Simulation summary

r2SCAN+U gives rhombohedral CaV(CO3)2 (R-3, No. 148) a 3d orbital population per V atom (occupied states) of 3.5, a barycentre of the filled part of the V 3d band referenced to the valence band edge E_v of -0.79 eV, a 2p orbital population per C atom (occupied states) of 1.4, a barycentre of the filled part of the C 2p band referenced to the valence band edge E_v of -8.76 eV, a 2p orbital population per O atom (occupied states) of 4.8 and a barycentre of the filled part of the O 2p band referenced to the valence band edge E_v of -5.95 eV.
r2SCAN predicts that orthorhombic Mn2Co3Ga (Cmmm, No. 65) has a density of states at the Fermi level of 0.43 per eV per atom.
r2SCAN gives orthorhombic CsPtNpO6 (Imma, No. 74) an average Bader volume per Cs atom of 37.0 Å³, an average Bader volume per Pt atom of 12.0 Å³, an average Bader volume per Np atom of 13.7 Å³ and an average Bader volume per O atom of 14.2 Å³.
r2SCAN gives TaNb3W2Mo6 (Immm) an avg. Bader charge (Ta) of 0.37 e, an avg. Bader charge (Nb) of 0.60 e, an avg. Bader charge (W) of -0.47 e and an avg. Bader charge (Mo) of -0.20 e.